DFT (r2SCAN) run on LiHg₂InS₄ (I-4, No. 82) finished: theoretical density = 5.57 g/cm3, E_hull (compound itself excluded from the hull) = 18 meV atom⁻¹, cohesive energy per atom = 2.76 eV atom⁻¹
DFT (r2SCAN) run on ScC₈ (P6/mmm, No. 191) finished: total magnetic moment per atom = 0.00 Bohr magnetons per atom
r²SCAN+rVV10 run on Cs₃Sc₈Zr₄O₈N₈ (P321, No. 150) finished: total magnetic moment per atom = 0.00 Bohr magnetons per atom
HSE06, as a correction to r²SCAN+rVV10 run on AuGaO2 (R-3m), (01-12) surface finished: ionisation energy calculated with HSE06 = 5.30 eV, EA (HSE06, most stable surface) = 4.19 eV
r²SCAN+rVV10 run on GaGeSi4Se (P-3m1) finished: total magnetic moment per atom = 0.00 Bohr magnetons per atom
DFT (r2SCAN) run on PdReN2 (P-6m2) finished: mean atomic volume = 11.1 Å³/atom
DFT (r2SCAN) run on rhombohedral LaWN₃(11-20) surface finished: VBM depth below vacuum = 5.40 eV
r²SCAN+rVV10 run on CaCuGa₆ (P4/mmm, No. 123) finished: elongation of the equilibrium crystal shape = 1.06, equilibrium morphology flatness = 1, surface area fraction of the dominant form on the equilibrium crystal shape = 34 %, Wulff-averaged surface energy = 1.01 J/m2, energy of formation for a particle 5 nanometres in size = -0.173 eV atom⁻¹, degree of sphericity of the equilibrium crystal habit = 0.96
DD-r²SCANH with spin-orbit coupling run on BaMg₃Ga₂Ge₂O₁₀Cl₂ (P-1, No. 2) finished: DD-r²SCANH Eg(min. direct) − Eg(fundamental) = 0.00 eV
DD-RSH-CAM with r²SCAN's spin-orbit coupling run on Cs₆Pb₅InBr₁₈ (P-1, No. 2) finished: calculated electronic band gap = 2.45 eV
HSE06+D3 run on BSe (R-3m) finished: total magnetic moment per atom = 0.00 Bohr magnetons per atom
r²SCAN+rVV10 run on AgGaCl₄ (P2₁/c, No. 14) finished: E_form = -1.17 eV atom⁻¹
DFT (r2SCAN) run on Ti3Zn3C (Fd-3m) finished: theoretical density = 6.15 g/cm3, E_hull (compound itself excluded from the hull) = -11 meV atom⁻¹, cohesive energy per atom = 4.25 eV atom⁻¹, D(EF) = 0.52 per eV per atom
r²SCAN+rVV10 run on RbY₅Te₁₄ (P2₁/m, No. 11) finished: shear modulus = 17 GPa, Young's modulus of elasticity = 42 GPa
r²SCAN+rVV10 run on NbIrPt6B (P4/mcc), (102) surface finished: electron work function = 5.37 eV
r²SCAN+rVV10 run on CaH₃IO₆ (R3, No. 146) finished: bulk modulus B = 45 GPa
DFT (r2SCAN) run on Ni3Ir2Zn4GeSb (Cmmm) finished: mean atomic volume = 14.6 Å³/atom
DFT (r2SCAN) run on Ni3Ga2Ge (P63/mmc) finished: bulk modulus B = 151 GPa
r²SCAN+D4 run on GeSe (Pmn21), neutral Se vacancy finished: change in total cell magnetization due to one vacancy = 0.00 μ_B
DFT (r2SCAN) run on Hf₅Pb₂B₈ (P-6m2, No. 187) finished: theoretical density = 11.72 g/cm3, E_hull (compound itself excluded from the hull) = 50 meV atom⁻¹, cohesive energy per atom = 6.63 eV atom⁻¹, D(EF) = 0.26 per eV per atom
DFT (r2SCAN) run on calcite-type CrBO₃(10-14) surface, on: cation finished: Ead of H₂O on a metal(loid) cation = -1.47 eV, Ead of NH₃ on a metal(loid) cation = -1.72 eV, adsorption energy difference (H₂O minus NH₃) at a metal or metalloid cation site = 0.26 eV
hybrid DFT (HSE06) run on ZnSbO3F (P-1) finished: calculated electronic band gap = 3.19 eV
hybrid DFT (HSE06) run on RhSn₁₀Ge₄SbO₃₂ (Cm, No. 8) finished: E_form = -1.59 eV atom⁻¹
DFT (r2SCAN) run on Pd₄Pt₄BiS(001) surface (I4/mmm, No. 139) finished: electron work function = 5.05 eV